Q: What does RPBE//r2SCAN+rVV10 give for the reaction CH3* + H* → CH4(g) (recombinative desorption) at neighbouring atoms of two dimers in one row (Ge-CH3 and Ge-H) on hydrogen-passivated (2×1) reconstruction of the silicon (001) surface, outside the reaction site (2.36 nm² surface cell) (remark: r2SCAN+rVV10 missed its lab check on barriers; a state with two lone dangling bonds may have a lower, spin-polarized form)?
A: The activation barrier relative to the start of the reaction pathway is 2.33 eV and the reverse activation energy from the adsorbed products is 1.34 eV.

Q: What does r²SCAN give for Li on Ga's site in wurtzite GaN (P63mc) (charge 0, Cs but nearly C3v symmetry, local vibrational mode: the 3rd highest of 5, mostly of atoms other than the defect's Li, in a phonon gap) (remark: its lab check passed, but had no case like this)?
A: The change in harmonic vibrational wavenumber on substituting ⁶Li for ⁷Li in the defect is 2.2 cm-1 and the Δω$_{harm}$ (¹⁴N → ¹⁵N at an N site 2.16 Å from the defect Li) is -8.9 cm-1.

Task: estimate the optB88-vdW//rev-vdW-DF2 result for the reaction Co(CH$_{3}$C(O)CHC(CH$_{2}$)O)* → Co* + CH$_{3}$C(O)CHC(CH$_{2}$)O* on Al/Co-terminated CoAl(110) (remark: this method puts whole depositions too far uphill; the program warned about an electronic state).
Answer: ΔE of reaction with adsorbates at infinite separation 0.03 eV

Q: What does r²SCAN give for an In atom (bonded to 6 O; 2.70 Å from the defect) at an O vacancy holding two H (charge +2; as one H on metal and a hydroxyl; the missing O was bonded to 1 In, 1 Ga and 2 Zn; nearest metals Ga at 1.8 Å, Zn at 2.1 Å, In at 2.3 Å, Zn at 2.5 Å and Zn at 3.3 Å) in amorphous InGaZnO$_{4}$ quenched at 270 K/ps (remark: not checked against measurements; a learned potential made the glass; without the cell's charged background, about 0.2 eV higher per unit of positive charge; with the core hole its sign may differ)?
A: The initial-state indium 1s core-electron binding energy minus its mean value in the film without defects is 0.45 eV and the initial-state In 1s core-level binding energy shift relative to the same atom in the defect-free structure is 0.50 eV.

Task: estimate the rev-vdW-DF2 result for a single Ti_Al defect 5.8 Å beneath the Al-terminated RuAl(100) surface.
Answer: Δz of Ti from the topmost clean-surface atoms (positive outward) -5.78 angstrom, Ti off-centering distance 0.01 angstrom, r(Ti–nearest Ru) 2.61 angstrom, r(Ti–nearest Al) 2.98 angstrom, Bader charge on Ti 1.33 e and Δr$_{max}$ (host atoms) 0.04 angstrom

Task: estimate the rev-vdW-DF2 result for CH$_{3}$CH$_{2}$CH$_{2}$* → CH$_{3}$CHCH$_{2}$* + H* on Mo(111) (remark: this method missed its lab check).
Answer: activation energy from the adsorbed reactant 0.39 eV

Q: What does r2SCAN + Landauer transport give for Si at the Σ11 (113)[1-10] symmetric tilt grain boundary in fcc Ir (substituting for Ir, 1.17 solute atoms per nm²) (remark: this method missed its lab check on pure metals' clean boundaries; may not be converged)?
A: The segregation-induced change in GB specific resistance is 0.074 fΩ m², the RA product is 0.359 fΩ m², the ⟨R⟩, average electron reflection probability is 42.2 % and the conductance per area from the Landauer formula is 1.177 ×10¹⁵ S/m².

Task: estimate the DD-PBE0 on HSE06 geometries result for the (Ge$_\text{Si}$ + Si$_\text{i}$) complex in diamond cubic silicon (Fd$\bar{3}$m) (charge -1, spin 1/2, about Cs symmetry, nucleus: Si with 4 Si at 2.34 to 2.36 Å, 5.05 Å from the atom with the most spin, mean of 2 alike) (remark: probably depends on the cell's size; sensitive to the k-mesh).
Answer: Voronoi spin population of the atom 0.009 electrons